crystal  symmetry  system  functional  remark  result
gas-phase abstraction Rh(Me-amd)(CO)2 + H → Rh(CH3NC(CH3)NCH2)(CO)2 + H2  -  Me-amd: N,N'-dimethylacetamidinate  ωB97X-D3(BJ)  -  reaction entropy at 298 K and 1 bar 3.8 J/(mol K); zero-point contribution to the reaction enthalpy -6.1 kJ/mol
bare NiSi(010), in the setting Pnma, whose b is the shortest axis  -  Cl atom (bonded to Si of the surface) of reacted SiMe3Cl (split into C3H9Si (on Si) and Cl (on Si)), coverage 0.89 per nm²  r2SCAN on r2SCAN+rVV10 geometries  the thin slab distorts; the surface is metastable, as it has a lower form; other products may be lower  Bader charge of Cl (ground state) -0.77 e; Bader charge of Cl (with the core hole, counting its charge) -0.09 e; adsorbate's gain of Bader electrons with the core hole (which overstates the charge transfer) 0.43
[Pt(H2O)4]²⁺ + C5H7O2⁻ = [Pt(C5H7O2)(H2O)2]⁺ + 2 H2O (aqueous)  -  ligand, in any protonation state: acetylacetonate  PBE0-D3(BJ)/SMD//B3LYP-D4 with no outer waters  the same calculation in ωB97M-V/SMD missed its lab check; the method's mean absolute error on like measurements is 8.8 log units  log10 of the binding constant at 25 °C 29.9
amorphous In-Ga-Zn-O (In:Ga:Zn = 4:2:3)  -  O atom (bonded to 2 In and 1 Zn; to 3 In and 1 Zn without the defect; 2.52 Å from the defect) at an O vacancy holding two H (charge +2; as one H on metal and a hydroxyl; the missing O was bonded to 1 In, 1 Ga and 2 Zn; nearest metals Ga at 1.8 Å, Zn at 2.1 Å, In at 2.5 Å, Zn at 2.9 Å and Zn at 3.5 Å)  r2SCAN  not checked against measurements; a learned potential made the glass; without the cell's charged background, about 0.2 eV higher per unit of positive charge; with the core hole its sign may differ  initial-state O 1s binding-energy shift (relative to its element's mean in the defect-free film) 0.60 eV; initial-state O 1s binding-energy shift (relative to the same atom without the defect) 0.09 eV
2L WSe2 (3R, AbA/BcB)  -  at +2% biaxial strain, sites lettered from the bottom, anions in capitals  HSE06-D3(BJ) on r2SCAN+rVV10 geometries  not checked against measurements  electrostatic potential step (vacuum above minus below) -50.8 mV
the reaction cyclo[CH2CH2CH2CH2CH]* → cyclo[CH2CH2CH2CHCH]* + H* on Si-terminated IrSi(011) (axes b < a < c)  -  -  rev-vdW-DF2  -  C-H distance in the transition state (breaking bond) 1.82 Å; magnitude of the transition state's imaginary frequency (rigid slab) 252 cm-1; net Bader charge on the adsorbate in the transition state -0.32 e; zero-point correction to the forward barrier -0.17 eV
native oxide of tungsten, modeled as amorphous WO3 with 4.1 OH per nm²  -  reaction O-H* + Hf(MeCp)2Me2 → O-Hf(MeCp)2Me* + CH4 (Hf(MeCp)2Me2 = dimethylbis(methylcyclopentadienyl)hafnium), 1.46 nm² cell  rev-vdW-DF2//r2SCAN+rVV10  r2SCAN+rVV10 missed its lab check on barriers; one patch of a glass that a learned potential made  activation barrier (from the adsorbed state) 0.26 eV; transition-state energy (relative to the separated reactants) -0.61 eV
reaction SiH3N(CH3)2* → SiH2N(CH3)2* + H* on Ni-terminated δ-Ni2Si(100) (axes b < a < c) precovered with 1.3 iPr-amd per nm²  -  1.57 nm² cell, iPr-amd: N,N'-diisopropylacetamidinate  harmonic transition-state theory on RPBE//rev-vdW-DF2  the layer rearranges into a higher form than its reference, and a lower one may exist; may be too fast, as any rise to the separated fragments isn't counted  log10 of the reaction probability per collision from the gas (300 °C, if the layer doesn't block it) -5.2
Si(100)-(2×1), with one F on each dimer atom  -  C atom (in C3H9Si; bonded to 3 H and Si; one of 3 alike) of reacted SiHMe3 (split into C3H9FSi (with F from the slab, with no bond to the surface) and H (on Si)), coverage 0.85 per nm²  PBEsol ΔSCF on r2SCAN+rVV10 geometries  not checked against measurements; other products may be lower  core-level C 1s binding-energy shift (relative to C bonded to 3 H and Si in gaseous SiHMe3) 0.04 eV
two-atom system of uncharged Ne and Se in free space  -  lowest electronic state found, head-on collision, by centre-of-mass energy  scalar-relativistic CCSD(T)  not checked against measurements  distance of closest approach (at 1000 eV) 0.440 Å; distance of closest approach (at 3000 eV) 0.2888 Å
CoSi2  Fm-3m  randomly placed Si atoms on Co sites, 2.9 per 100 lattice sites, or 9% of the Co sites, atoms at rest, averaged over directions  PBEsol + Kubo-Greenwood  not checked against measurements  residual resistivity 24.0 μΩ cm; residual resistivity per defect concentration 8.3 μΩ cm per % of sites
two-atom system of uncharged K and As in free space  -  lowest electronic state found, relative to the separate atoms  scalar-relativistic MP2  not checked against measurements  interaction energy (0.9 Å apart) 169.0 eV; interaction energy (1 Å apart) 112.6 eV; interaction energy (1.1 Å apart) 74.69 eV; interaction energy (1.2 Å apart) 49.47 eV; interaction energy (1.3 Å apart) 32.95 eV; interaction energy (1.4 Å apart) 22.19 eV
gaseous CoCp(OH2)  -  name: aqua(cyclopentadienyl)cobalt  ωB97M-V//ωB97X-D3(BJ)  -  Co 3d share of the extra electron's orbital in the rearranged anion 88 %; C 2p share of the extra electron's orbital in the rearranged anion 5 %; root-mean-square radius of the extra electron's orbital in the rearranged anion 1.0 Å
N2H4 adsorbed on the Ru(0001) surface with 1.3 preadsorbed EtCp ligands per nm²  -  1.59 nm² cell  rev-vdW-DF2  this method missed its lab check on clean surfaces; the clean surface's cell may differ in width  change in adsorption energy from the clean surface (positive if weaker) 0.27 eV
bare Co(0001)  -  bis(ethylcyclopentadienyl)ruthenium adsorbed on a full inhibitor layer of aniline (bound by aniline → C6H6N* + ½ H2; 2.0 per nm²), less one molecule per cell,, 1.47 nm² cell  rev-vdW-DF2//r2SCAN+rVV10  not checked against measurements  molecular adsorption energy (negative if bound) -0.87 eV
wurtzite-type AlN containing Hf at 6.25% of cation sites and charge-balancing cation vacancies at 2.08% of cation sites  -  stress-free, one quasi-random Al44Hf3N48 cell, single domain  HSE06  not checked against measurements  elastic constant C11 368 GPa; elastic constant C12 139 GPa; elastic constant C13 112 GPa; elastic constant C33 323 GPa; elastic constant C44 112 GPa
F-43m GaAs containing 3.4×10²⁰ cm⁻³ of Zn_Ga defects (1.56% of Ga sites)  -  periodic array of neutral dopants, at the undoped r2SCAN lattice, no spin-orbit coupling  r2SCAN  not checked against measurements  shift of the valence band edge on doping (aligned at the host's cores) 0.048 eV; spectral weight kept by the valence band edge 97 %; share of the valence band edge on Zn 1.3 %; shift of the conduction band edge on doping (aligned at the host's cores) 0.031 eV; spectral weight kept by the conduction band edge 99 %; share of the conduction band edge on Zn 0.3 %
reaction GeBrI3(g) + e⁻ → GeBrI2⁺(g) + I⁻(g) + e⁻  -  -  B2GP-PLYP-D3(BJ)//ωB97X-D3(BJ)  not checked against measurements  thermochemical threshold energy at 0 K 7.14 eV
amorphous In-Ga-Zn oxide (In:Ga:Zn = 1:1:2)  -  In atom (neighbours O at 2.14, 2.14, 2.21 and 2.27 Å; nearest metal In at 3.40 Å; 2.09 Å from the defect) with the most spin in its sphere at an O vacancy holding two H (charge +1; as H2; the missing O was bonded to 2 In and 2 Zn; nearest metals In at 2.1 Å, Zn at 2.3 Å, In at 2.6 Å, Zn at 3.0 Å and Ga at 3.4 Å)  LAK on r2SCAN geometries  a learned potential made the glass; it may ionize in a larger cell; this form is never the stable one in HSE06  net s spin on the atom (in its PAW sphere) 0.183 electrons; net p spin on the atom (in its PAW sphere) 0.084 electrons; net d spin on the atom (in its PAW sphere) 0.003 electrons
Rh-site vacancy at the Rh/Si-terminated surface of the MnP-type RhSi(101) slab  -  top atoms shifted to the lowest form found in the cut's own cell  r2SCAN + transition-state theory with r2SCAN vibrations  this method missed its lab check on pure metals' adatoms; a lower path may exist  log10 of the defect's own diffusion coefficient in cm²/s at 300 °C (along [010]) -17.9; log10 of the surface mass-transport diffusivity δD in cm³/s at 100 °C (along [010], stoichiometric crystal) -50.4; log10 of the surface mass-transport diffusivity δD in cm³/s at 300 °C (along [010], stoichiometric crystal) -36.2; log10 of the surface mass-transport diffusivity δD in cm³/s at 400 °C (along [010], stoichiometric crystal) -32.3
gaseous SbCl2(SMe)  -  name: dichloro(methanethiolato)antimony  ωB97X-D3(BJ)  -  Hirshfeld charge on the Sb atom 0.43 e; Hirshfeld charge on each Cl atom -0.18 e; Hirshfeld charge on the methanethiolato ligand -0.08 e
aqueous cleavage of the Si-F bond of Si(OSiH3)3-F (a cluster model of fluorinated SiO2) by acid hydrolysis with H3O⁺  -  3 further explicit waters, etchant at 1 mol/L, associative path  LC-ωPBE-D3(BJ)/SMD//B3LYP-D4  this method missed its lab check; probably too high, as the hydronium must stay beside the bond  Gibbs energy barrier at 25 °C (largest rise from the reactants or any minimum reached first) 107.2 kJ/mol; log10 of the Eyring rate per bond in s⁻¹ (25 °C, 1 mol/L of etchant) -6.0
gas-phase dissociative ionization e⁻ + Si(CH2SiMe3)(OMe)3 → Si(OMe)3 + CH2SiMe3⁺ (rearranged) + 2 e⁻  -  -  B2GP-PLYP-D3(BJ)//ωB97X-D3(BJ)  not checked against measurements  thermochemical threshold energy at 0 K 10.62 eV
heavily doped β-Ga2O3 (C2/m) in which Sn occupies 2.5% of the Ga positions (N_Sn = 9.5×10²⁰ cm⁻³)  -  periodic array of neutral dopants, site beside 6 O, at the undoped r2SCAN lattice, no spin-orbit coupling  r2SCAN  not checked against measurements  band velocity relative to the undoped band's (corrected for the array's band folding, at the Fermi surface) 1; spectral weight kept by the unfolded band (at the Fermi surface) 97 %; share of the band on Sn (at the Fermi surface) 4.2 %; share of the band on the replaced atom before doping (at the Fermi surface) 1.3 %
zirconium disilicide  Cmcm  Si vacancy defect  r2SCAN  not checked against measurements  migration volume (along c) 0.7 Å³; Vineyard attempt frequency (along c) 3.9 THz; magnitude of the saddle's imaginary frequency (along c) 4.0 THz
gallium arsenide  F-43m  under a constant hydrostatic tension of 2 GPa, in shear on (111) along [11-2], other stresses relaxed, stress and strain counted from the hydrostatic state  r2SCAN  -  true shear stress (at 1.4% shear strain) 0.53 GPa; true shear stress (at 3.5% shear strain) 1.28 GPa; true shear stress (at 7% shear strain) 2.41 GPa; true shear stress (at 10.5% shear strain) 3.39 GPa; true shear stress (at 14% shear strain) 4.21 GPa; true shear stress (at 17.5% shear strain) 4.91 GPa
a 6-atom Sn cluster on Ti(0001)  -  unreacted with the surface  RPBE  the same calculation in r2SCAN+rVV10 missed its lab check; the slab's magnetism may be an artefact  energy of the heaped or upright form less the flat-lying form 0.58 eV
O vacancy near the interface of amorphous SiO2 on monolayer MoS2  -  2.7 Å into the amorphous SiO2 from interface 1, at a site bonded to 2 Si  TASK  one site in one model; not converged with the cell's size; the same calculation in HSE06 missed its lab check  effective correlation energy U (charge +1) -0.15 eV
an O vacancy with added H near the interface of amorphous HfO2 on amorphous In2O3  -  0.6 Å into the amorphous In2O3 from interface 1  HISS  one site in one model; a lower structure may be missing; the passivant doesn't stay bonded at the defect; includes a wider rearrangement of the stack; not checked against measurements  binding energy (positive if bound) relative to a free H atom (Fermi level at the VBM of amorphous In2O3) 7.18 eV; binding energy (positive if bound) relative to a free H atom (Fermi level at mid-gap of amorphous In2O3) 5.70 eV
reaction CH2C(O)CHCCHCH* + O* → CH2C(O)CHCCHC* + OH* on the Rh(111) surface  -  -  RPBE//rev-vdW-DF2  not checked against measurements  reaction energy (each species adsorbed separately) 0.37 eV
disilicon dinitride oxide  Cmc21  O-on-N antisite defect, charge -2, spin 1/2, about C1 symmetry  PBEsol on HSE06 geometries  this charge is never the stable one  net spin on all the N atoms 0.18 electrons; net spin on all the O atoms 0.14 electrons; net spin on all the Si atoms 0.68 electrons
bare Mo(110)  -  MoCl5 adsorbed on a full inhibitor layer of C6H6 (bound by C6H6 → C6H5* + ½ H2; 2.6 per nm²), less one molecule per cell,, 1.54 nm² cell  transition-state theory on rev-vdW-DF2//r2SCAN+rVV10  not checked against measurements; its electronic state is in doubt; with estimated vibrations  Arrhenius activation energy of molecular desorption (400 °C) 5.87 eV; log10 of the rate constant of molecular desorption in s⁻¹ (250 °C) -38.6; log10 of the rate constant of molecular desorption in s⁻¹ (400 °C) -25.9; log10 of the rate constant of molecular desorption in s⁻¹ (550 °C) -17.9